First-principles data

nitrogen on the oxygen site near the interface of a-HfO$_2$ on a-In$_3$GaZn$_2$O$_8$, 0.5 Å into the amorphous In3GaZn2O8 from interface 1
functional: TASK
remark: one site in one model; a metastable level in HSE06; the glass itself may hold the carrier; includes a wider rearrangement of the stack; its depth differs with its charge; the same calculation in HSE06 missed its lab check
E$_t$ − E$_v$ (+5/+4), a-In$_3$GaZn$_2$O$_8$: 1.14 eV
E$_t$ − E$_v$ (+4/+3), a-In$_3$GaZn$_2$O$_8$: 0.14 eV

O_i point defect near the interface of a-Al$_2$O$_3$ on a-In$_3$GaZn$_2$O$_8$, 2.8 Å into the amorphous In3GaZn2O8 from interface 1, bonded to 1 In + 1 O + 1 Zn at charge +2, bonded to 1 Al + 2 In + 1 Zn at charge -2
functional: TASK
remark: one site in one model; one charge is only metastable; not converged with the cell's size; the same calculation in HSE06 missed its lab check
E$_t$ − E$_v$ (+2/+1), a-In$_3$GaZn$_2$O$_8$: -1.38 eV